First-principles data

1. NiO, sheet: PBE vacuum work function 4.9 eV
2. WTeSe, nanosheet: LDA electron affinity (EA) 3.6 eV
3. NaCuO2 (sodium cuprate(III)) (P4/mmm, No. 123): PBE+D3 (remark: doubtful: it includes the strain energy of another functional's geometry) E − E(Cmcm) 215.9 meV per atom
4. Mn2Sr3O5Br2 (I4/mmm, No. 139): MACE-MPA-0 (machine-learned potential) (remark: doubtful: it relaxed to a cell whose proportions differ from the given one's by over 8%) average volume per atom 19 Å³ per atom
5. ZnSnO3 (zinc metastannate) (R32, No. 155): vdW-DF-cx (remark: doubtful: it includes the strain energy of another functional's geometry) heat of formation -1.6 eV atom⁻¹
6. WZrSe4 (P4/mmm, No. 123): PET-OMat-S (machine-learned potential) min. optical phonon freq. at Γ (imag. as negative) 48.34 1/cm
7. S (sulfur) (P3221, No. 154): r2SCAN (remark: doubtful: it relaxed to a cell whose proportions differ from the given one's by over 8%) modulus of rigidity (Hill average) 6.46 GPa, Young's modulus (Voigt–Reuss–Hill average) 16.40 GPa, stiffness matrix element C11 7.85 GPa, stiffness matrix element C12 2.94 GPa, stiffness matrix element C13 5.44 GPa; vs experimental value: S (Fddd): Young's modulus 19.4 GPa; S (amorphous, glassy): shear modulus 2.1 GPa (273 K)
8. Hf3Zr2N5 (R-3m), at 8 GPa: PBEsol density of states N(E) averaged over approximately EF ± 0.2 eV 0.313 states/eV per atom